First-principles data

When the (100) surface plane of CrMnB8 [C2/m, #12] (5.4 Å film) is calculated with r²SCAN+rVV10, the DOS near EF (about ±0.2 eV) is 0.225 states/eV per atom, the spin polarisation of the electronic states near the Fermi level is -45.34 % and the maximum local spin moment is 2.762 μB.
We ran PBE on the (100) surface of K2Au3 [Immm] (7.3 Å film) and found that its DOS near EF (about ±0.2 eV) is 0.351 states/eV per atom.
When the (11-20) surface of Ge2SbAuTe5 [P3m1] (6.4 Å film) is calculated with PBEsol, the DOS near EF (about ±0.2 eV) is 0.368 states/eV per atom.
We ran PBE on the (001) surface plane of YP [Fm-3m, #225] (11.2 Å film) and found that its DOS near EF (about ±0.2 eV) is 0.083 states/eV per atom.
We ran r2SCAN on the (11-20) surface plane of ZrTiN2 [R-3m, #166] (4.7 Å film) (remark: doubtful) and found that its DOS near EF (about ±0.2 eV) is 0.523 states/eV per atom.
We ran PBEsol on a thin (001)-oriented layer of HfVGe (about 7 Å thick (on the ordered crystal's own axes), with Pb for the outermost Ge) and found that its DOS near EF (about ±0.2 eV) is 1.179 states/eV per atom.
We ran LDA on the (0001) surface of rhombohedral Sb [R-3m] (11.0 Å film) (remark: doubtful: the k-mesh, or the interpolation on it, may be too coarse) and found that its DOS near EF (about ±0.2 eV) is 0.073 states/eV per atom.
We ran LDA (VWN) on a sheet of MoReS4 [C2/m] (1 layer) and found that its DOS near EF (about ±0.2 eV) is 0.507 states/eV per atom.
We ran PBE on the (11-20) surface plane of Ga2PSb [R-3m, #166] (3.7 Å film) and found that its DOS near EF (about ±0.2 eV) is 0.446 states/eV per atom.
When a thin (10-10)-oriented layer of TaN (about 8 Å thick, with W for the outermost Ta) is calculated with WC, the DOS near EF (about ±0.2 eV) is 0.750 states/eV per atom.
When half-Heusler LuPtBi is calculated with LDA (remark: doubtful), the DOS near EF (about ±0.2 eV) is 0.057 states/eV per atom.
We ran r²SCAN+rVV10 on the (10-10) surface plane of MoIr [R-3m, #166] (5.5 Å film) and found that its DOS near EF (about ±0.2 eV) is 1.033 states/eV per atom.